crystal, case, functional, remark, result
amorphous Ga2O3, "reaction Ga-O + HCl → Ga-Cl + H-O of one molecule with one Ga-O bond, at one 1.85 Å bond picked as typical, with the attacked Ga bonded to 4 O, and the leaving O to 3 Ga at angles of 113° and 130° to the bond, in the product", r2SCAN+rVV10, a learned potential made the glass; other bonds change too; the molecule falls apart with no barrier; the attacked bond doesn't fully break, distance from the attacked Ga to the leaving O 1.97 Å; distance from the attacked Ga to the molecule's Cl 2.43 Å; distance from the molecule's Cl to the transferred H 3.66 Å; distance from the leaving O to the transferred H 0.99 Å
InGaZnO4 glass, "reaction Ga-O + HBr → Ga-Br + H-O of one molecule with one Ga-O bond, at one 2 Å bond picked for a low transition state, with the attacked Ga bonded to 5 O, and the leaving O to 2 Ga and 2 In at angles of 93°, 100° and 121° to the bond, in the product", r2SCAN+rVV10, a learned potential made the glass; other bonds change too; the molecule falls apart with no barrier; the attacked bond doesn't fully break, distance from the attacked Ga to the leaving O 2.27 Å; distance from the attacked Ga to the molecule's Br 2.90 Å; distance from the molecule's Br to the transferred H 2.09 Å; distance from the leaving O to the transferred H 0.99 Å